| Compound | Symmetry | Case | Functional | Mean density of states in a window of roughly ±0.4 eV centred on EF [states/eV per atom] |
|---|---|---|---|---|
| Sc₂Si₃ | Fdd2, No. 43 | Zr atom occupying a Sc lattice site, 1 in 12 | TM | 0.374 |
| Mg₂YPt₉ | P4/mmm, No. 123 | Sn atom occupying a Mg lattice site, 1 in 4 | DFT-r2SCAN | 0.669 |